Calculated properties

hexagonal KNbS₂ (P6₃/mmc) by PBEsol → lowest Γ-point phonon frequency excluding acoustic modes (imaginary reported as negative) 53.20 cm^-1, average lattice thermal conductivity at room temperature 13.06 W/(m K), lattice contribution to the thermal conductivity normal to the c axis at room temperature 16.67 W/(m K), lattice thermal conductivity in the c direction at room temperature 5.850 W/(m K), orientation-averaged phonon thermal conductivity at room temperature for isotopically pure material 13.42 W/(m K)
chalcopyrite zinc germanium arsenide, -3% uniaxial deformation along [100] by LDA → lowest Γ-point phonon frequency excluding acoustic modes (imaginary reported as negative) 65.68 cm^-1
cubic Cs₂NaRhCl₆ (Fm3̄m) by PBEsol → lowest Γ-point phonon frequency excluding acoustic modes (imaginary reported as negative) 50.39 cm^-1, extraordinary minus ordinary refractive index 0.000
monoclinic InGaAl₂N₄ (C2/m) by PBE0 → lowest Γ-point phonon frequency excluding acoustic modes (imaginary reported as negative) 148.2 cm^-1
monoclinic CaAs₂O₆ (C2/m) by LDA → lowest Γ-point phonon frequency excluding acoustic modes (imaginary reported as negative) -53.83 cm^-1
cubic CsKS (F4̄3m) by PET-OMat-S+D3(BJ) (machine-learned potential) → lowest Γ-point phonon frequency excluding acoustic modes (imaginary reported as negative) 93.25 cm^-1
rhombohedral niobium monoxide (R3̄m) by r²SCAN → lowest Γ-point phonon frequency excluding acoustic modes (imaginary reported as negative) 265.0 cm^-1
monoclinic Mo₃Cu (P2/m) by r²SCAN → lowest Γ-point phonon frequency excluding acoustic modes (imaginary reported as negative) 69.55 cm^-1
cubic Hf₃InN (Pm3̄m), lattice parameters set to Ti₃InN values by PBEsol → lowest Γ-point phonon frequency excluding acoustic modes (imaginary reported as negative) 115.2 cm^-1
trigonal SrPbCu₂As₂ (P3̄m1), lattice parameters set to SrBaCu₂As₂ values by r²SCAN → lowest Γ-point phonon frequency excluding acoustic modes (imaginary reported as negative) 28.72 cm^-1
PdSnBi2 (Cmmm), on the lattice of PdSnSb2 by PBEsol → lowest Γ-point phonon frequency excluding acoustic modes (imaginary reported as negative) 32.58 cm^-1
chalcopyrite ZnGeSb₂ (I4̄2d), +3% equibiaxial strain in (001), other strain components zero by r²SCAN → lowest Γ-point phonon frequency excluding acoustic modes (imaginary reported as negative) 58.51 cm^-1
cubic TiPt₂Al (Fm3̄m), lattice parameters set to TiCu₂Al values by r²SCAN → lowest Γ-point phonon frequency excluding acoustic modes (imaginary reported as negative) 39.32 cm^-1
orthorhombic Al₂In₂N₂PAs (Pmm2) by r²SCAN → lowest Γ-point phonon frequency excluding acoustic modes (imaginary reported as negative) 87.33 cm^-1
rhombohedral BaHfSe₃ (R3̄c) by MACE-MPA-0 (machine-learned potential) → lowest Γ-point phonon frequency excluding acoustic modes (imaginary reported as negative) 11.40 cm^-1
rhombohedral MgYScHfO₆ (R3), ε_biax = -2.4% in the (0001) plane by PBEsol → lowest Γ-point phonon frequency excluding acoustic modes (imaginary reported as negative) 146.9 cm^-1, ε∞ (isotropic average) 4.331, orientationally averaged refractive index in the long-wavelength limit 2.081, extraordinary minus ordinary refractive index -0.023